{"formula": "Sc-Cu-In compound ScCu4In", "sg": "F-43m", "xc": "r²SCAN", "dν/dP of the highest-wavenumber mode [cm-1/GPa]": 5.2, "Gruneisen parameter of the highest phonon mode": 2.15, "minimum Grüneisen coefficient of vibrational modes with wavenumbers of at least 50 cm-1": 1.1, "B [GPa]": 128}
{"formula": "Rh-Ga compound RhGa3", "sg": "P4_2/mnm", "xc": "r²SCAN", "dν/dP of the highest-wavenumber mode [cm-1/GPa]": 7.4, "Gruneisen parameter of the highest phonon mode": 2.56, "minimum Grüneisen coefficient of vibrational modes with wavenumbers of at least 50 cm-1": -2.5, "B [GPa]": 104}
{"formula": "double perovskite Ba2IrO6Y", "xc": "r²SCAN", "dν/dP of the highest-wavenumber mode [cm-1/GPa]": 7.6, "Gruneisen parameter of the highest phonon mode": 1.48, "minimum Grüneisen coefficient of vibrational modes with wavenumbers of at least 50 cm-1": -1.8, "B [GPa]": 152}
{"formula": "BNi6Si2", "sg": "P-62m", "xc": "r²SCAN", "dν/dP of the highest-wavenumber mode [cm-1/GPa]": 3.9, "Gruneisen parameter of the highest phonon mode": 1.54, "minimum Grüneisen coefficient of vibrational modes with wavenumbers of at least 50 cm-1": 0.97, "B [GPa]": 231}